compound	case	functional	remark	thermochemical reaction threshold ΔE(0 K) [eV]
gas-phase ion-pair formation e⁻ + W(CO)4(CNMe) → W(CO)4⁺ + CNMe⁻ (as loosely held pieces) + e⁻	CNMe: methyl isocyanide	ωB97M-V//ωB97X-D3(BJ)	not checked against measurements; far from the other functionals	10.12
the gas-phase dissociative electron attachment e⁻ + PdF4 → PdF3⁻ + F	-	PBE0-D3(BJ)//ωB97X-D3(BJ)	not checked against measurements	-2.84
H2O-loss channel in gas-phase electron ionization of SnH2(OH2) yielding 2 electrons and SnH2⁺ as loosely associated fragments	-	ωB97M-V//ωB97X-D3(BJ)	not checked against measurements	8.20
gas-phase dissociative electron attachment e⁻ + MoCp(NH2)2 → Mo(NH2)2⁻ + Cp	-	B2GP-PLYP-D3(BJ)//ωB97X-D3(BJ)	not checked against measurements; a ground state's spin is unsure; spin-contaminated	3.15